crystal & symmetry & case & theory & cubic-to-harmonic force ratio in percent at classical thermal displacements & 100 × τ_4ph⁻¹/τ_total⁻¹ for heat-carrying modes & percentage contribution of tunneling to thermal conductivity \\
\hline
AgAuP3 & C2/m & at 300 K & r2SCAN & 17 & 27 & 4 \\